Simulation summary

[DFT-r2SCAN] trigonal Sc2Ti3N4 in P-3m1: E_f = -1.89 eV atom⁻¹
[rev-vdW-DF2] Se2I in C2/m: E_f = -0.12 eV atom⁻¹
[vdW-DF2] MgIrSn2 in Cmcm: E_f = -0.19 eV atom⁻¹
[optPBE-vdW] rhombohedral Ni5CuSb2 in R-3m, R-3m atomic arrangement with 50% mixed pairs (remark: doubtful: it includes the strain energy of another functional's geometry): E_f = 0.04 eV atom⁻¹
[DFT-r2SCAN] tetragonal MgMn4Se2Te3 in I-4m2: E_f = -0.78 eV atom⁻¹
[DFT-HSE06] rhombohedral Bi3S4 in R-3m (remark: doubtful: it includes the strain energy of another functional's geometry): E_f = -0.20 eV atom⁻¹
[DFT-PBEsol] monoclinic Fe4PtPd3 in C2/m: E_f = -0.08 eV atom⁻¹
[SG4] MoRu4Al3 in Cmmm (remark: doubtful: it includes the strain energy of another functional's geometry): E_f = -0.54 eV atom⁻¹